With transition-state theory on HSE06-D3(BJ)//r2SCAN+rVV10, we obtain for the reaction MeSO3H → O3SMe* + H* (by O-H scission, opening one of the surface's Si-O bonds; MeSO3H = methanesulfonic acid) on amorphous SiO₂ surface with an OH density of 4.1 nm⁻² (A = 1.45 nm², P = 10 Pa) (remark: r2SCAN+rVV10 missed its lab check on sticking probabilities; a lower path may exist; one patch of a glass that a learned potential made; the product can fall back, so it assumes a further step that takes 1 s; the slab has a lower form; with estimated vibrations) a base-10 logarithm of the per-site net rate in s⁻¹ at 150 °C, assuming no competing reactions of -4.7, a base-10 logarithm of the per-site net rate in s⁻¹ at 250 °C, assuming no competing reactions of -4.6, a base-10 logarithm of the per-site net rate in s⁻¹ at 350 °C, assuming no competing reactions of -6.4 and a base-10 logarithm of the per-site net rate in s⁻¹ at 450 °C, assuming no competing reactions of -7.8.